DFT results

1. Mg2GeAs2 (space group Cm, No. 8): r2SCAN, on the structure from HSE06, of the electrons alone, at long wavelengths refractive index in r2SCAN 4.138, birefringence in r2SCAN 0.630
2. P4O7 (space group P1, No. 1): r2SCAN, on the structure from HSE06, of the electrons alone, at long wavelengths refractive index in r2SCAN 1.593, birefringence in r2SCAN 0.149